Calculations on CsMo₆S₁₂ (space group P1̄) with DFT (r2SCAN) yield a volume per atom of 25.9 Å3/atom.